DFT results

Cd3 Mg1 Se1 Te3 (Pm, monoclinic) by DFT-LDA → E_form -0.46 eV/atom